Computed values

With r2SCAN meta-GGA, we obtain for TiGeO$_4$ (space group I$\bar{4}$m2, No. 119) a vibrational free energy at 50 K of 79 meV atom⁻¹, a vibrational free energy at 100 K of 78 meV atom⁻¹, a vibrational free energy at 200 K of 72 meV atom⁻¹, a vibrational free energy at 298 K of 60 meV atom⁻¹, a vibrational free energy at 600 K of -11 meV atom⁻¹ and a vibrational free energy at 1000 K of -159 meV atom⁻¹.
Calculations on lithium tungsten nitride (Li$_6$WN$_4$) (space group P4$_2$/nmc, No. 137) with r2SCAN meta-GGA yield a vibrational free energy at 50 K of 82 meV atom⁻¹, a vibrational free energy at 100 K of 81 meV atom⁻¹, a vibrational free energy at 200 K of 76 meV atom⁻¹, a vibrational free energy at 298 K of 66 meV atom⁻¹, a vibrational free energy at 600 K of 0.0 meV atom⁻¹ and a vibrational free energy at 1000 K of -142 meV atom⁻¹.